DFT results

- a-HfO2 with a surface OH coverage of 6.7 per nm², reaction CH3O3S* + H2O → MeSO3H + OH* at a full inhibitor layer of methanesulfonic acid (bound by MeSO3H + OH* → CH3SO3* + H2O; 4.2 per nm²), A = 1.19 nm² per cell: optB88-vdW//r²SCAN+rVV10 (remark: r2SCAN+rVV10 missed its lab check on layers' densities and losses; one patch of a glass that a learned potential made) net reaction energy with reactants and products at infinite separation 0.83 eV
- amorphous SiO2 with 4.1 OH per nm², reaction [C2H3O2]* + HfCp(NMe2)3 → NMe2* + [C2H3O2]Hf(C5H5)(NMe2)2 (HfCp(NMe2)3 = (cyclopentadienyl)tris(dimethylamido)hafnium) at a full inhibitor layer of acetic acid (bound by AcOH + OH* → C2H3O2* + H2O; 3.4 per nm²), 1.45 nm² cell: r²SCAN+rVV10 (remark: not checked against measurements; one patch of a glass that a learned potential made; the separated products may be too high; the slab has a lower form) net reaction energy with reactants and products at infinite separation -0.44 eV